We ran B3LYP on Hg3ZnS4 in #160 and found that its calculated minimum direct band gap is 1.062 eV.
We ran HSE06 on AlHgRbF6 in #149 and found that its calculated minimum direct band gap is 5.284 eV.